Computed values

At the harmonic transition-state theory on optB88-vdW//rev-vdW-DF2 level, the reaction HCHO* → HCO* + H* on Mo(110) precovered with 10.7 O per nm² (1.12 nm² cell) (remark: the same calculation in rev-vdW-DF2 missed its lab check on clean surfaces' barriers; the layer has a lower arrangement that the search missed; any barrier to entering the layer is left out) shows a log10 of the reaction probability per collision from the gas (300 °C, if the layer doesn't block it) of 0.0. At the harmonic transition-state theory on r2SCAN+rVV10//rev-vdW-DF2 level, the reaction Rh(C2H4)2(acac)* → Rh(CH3C(O)CHC(CH2)O)(C2H4)2* + H* on Rh(211) precovered with 7.9 O per nm² (1.78 nm² cell, acac: acetylacetonate) (remark: the same calculation in rev-vdW-DF2 missed its lab check on clean surfaces' barriers; the surface itself rearranges; any barrier to entering the layer is left out; the slab's lower magnetic state isn't used; may be too fast, as any rise to the separated fragments isn't counted) shows a log10 of the reaction probability per collision from the gas (300 °C, if the layer doesn't block it) of -1.2. According to harmonic transition-state theory on rev-vdW-DF2, the reaction Si2H6* → SiH3SiH2* + H* on Ru(0001) precovered with 2.5 acac per nm² (1.59 nm² cell, acac: acetylacetonate) (remark: this method missed its lab check on clean surfaces' barriers; any barrier to entering the layer is left out) has a log10 of the reaction probability per collision from the gas (300 °C, if the layer doesn't block it) of 0.0.